When Ru in place of one Mo atom 1.7 Å below the Si-terminated hexagonal MoSi2(10-11) surface is calculated with RPBE on rescaled rev-vdW-DF2 geometries (remark: the same calculation in rev-vdW-DF2 missed its lab check on pure metals), the formation energy of substitutional Ru on the Mo site (referenced to the elemental solids) is -0.09 eV and the segregation energy relative to the equivalent site 4.6 Å below the surface (negative if this site is favored) is -0.24 eV.

When one Mn atom in Ru(0001) (substitutional site, top surface layer) is calculated with RPBE on rescaled rev-vdW-DF2 geometries (remark: the same calculation in rev-vdW-DF2 missed its lab check on pure metals), the substitution energy relative to an isolated Mn atom and bulk Ru is -3.50 eV and the segregation energy relative to the equivalent site 4.2 Å below the surface (negative if this site is favored) is -0.31 eV.